HSE06 on r2SCAN geometries run on amorphous In-Zn oxide (In:Zn = 5:1), In atom (bonded to 4 O; 2.97 Å from the defect) at an O vacancy (charge +2; the missing O was bonded to 3 In; nearest metals In at 1.9 Å, In at 2.1 Å, In at 3.0 Å, In at 3.6 Å and In at 3.7 Å) (remark: such values missed their lab check, which had only other elements; a learned potential made the glass; includes a lasting rearrangement of the glass) finished: quadrupole coupling C_Q of ¹¹⁵In = -194 MHz
LAK on r2SCAN geometries run on amorphous In-Ga-Zn oxide (In:Ga:Zn = 10:1:1), In atom (bonded to 5 O; 2.86 Å from the defect) at interstitial H (charge -1; as H on metal; nearest metals In at 1.8 Å, Zn at 2.7 Å, In at 2.9 Å, In at 3.3 Å and Ga at 3.3 Å) (remark: such values missed their lab check, which had only other elements; a learned potential made the glass; the structure isn't a minimum in HSE06; usually not the lowest form at this charge) finished: quadrupole coupling C_Q of ¹¹⁵In = -186 MHz